Computed values

Within PET-OMAD-S (machine-learned potential), SnSi5Ge6 in Pm, monoclinic is found to have a formation energy from the elements of 0.04 eV per atom.

Within DFT-PBE, CuAlSSe in R3m, rhombohedral is found to have a formation energy from the elements of -0.66 eV per atom.

Within r²SCAN+D3(BJ), TaSnPt2Te8 in P2/m is found to have a formation energy from the elements of -0.27 eV per atom.

Within DFT-PBEsol, In2Ga3AlAs6 in P3m1, trigonal is found to have a formation energy from the elements of -0.26 eV per atom.

Within PBEsol+D3, Cs2CdPbCl6 in Fm-3m is found to have a formation energy from the elements of -1.67 eV per atom.

PbSnO3 in Amm2, orthorhombic was studied in DFT (LDA) (remark: doubtful: it includes the strain energy of another functional's geometry), where its formation energy from the elements equals -1.66 eV per atom.

Within optB88-vdW, Al5InN6 in P31m, trigonal (remark: doubtful: it includes the strain energy of another functional's geometry) is found to have a formation energy from the elements of -1.40 eV per atom.

Within MACE-MPA-0 (machine-learned potential), RuNi2Cu in Cmmm, orthorhombic is found to have a formation energy from the elements of 0.13 eV per atom.